| Compound | System | Theory | Remark | Result |
|---|---|---|---|---|
| reaction Ni(tmeda)Cl2* → NiCl2* + tmeda* on Ni/Si-terminated NiSi(111) precovered with 2.6 N(CH3)2 per nm² | 1.54 nm² cell, tmeda: tetramethylethylenediamine | optB88-vdW//rev-vdW-DF2 | the same calculation in rev-vdW-DF2 missed its lab check on clean surfaces' barriers; an adsorbed state may be short-lived; the path may rise further; only an estimate, as no saddle converged | activation energy from the adsorbed reactant 0.12 eV |
| hydroxylated (001) surface of anatase TiO₂ with 4.7 terminal OH groups per nm² | N atom (in C8H24N4Ta; bonded to 2 C and Ta; one of 4 alike) of the adsorbed product of the step O-H* + Ta(NMe2)5 → O-Ta(NMe2)4* + HNMe2, adsorbed at an areal density of 0.78/nm² | PBEsol ΔSCF on r2SCAN+rVV10 geometries | its lab check passed, but had no case like this; the real surface's full reconstruction is left out; the product may have lower forms | N 1s binding energy (referenced to the vacuum level of the adsorbate-free surface, calibrated to one measured line) 403.82 eV |